According to HSE06, ScAl2F9 [P-3m1, trigonal] (remark: doubtful: it includes the strain energy of another functional's geometry) has an enthalpy of mixing ΔH_mix from the Pm-3m end members AlF3 and ScF3 of 5.133 meV atom⁻¹.